Crystal  Symmetry  Case  Functional  Remark  Substitution energy [eV]
Sc2Mn2O7  Fd-3m  Ti substituting for Sc, 1 in 8  GGA-PBEsol  doubtful: the cell isn't fully relaxed  1.72
In2GaP2As  Cm  Cd at the In position (CdIn) (next to 1 As and 3 P), 1 in every 12 substituted  r2SCAN+rVV10  doubtful: it includes the strain energy of another functional's geometry  1.07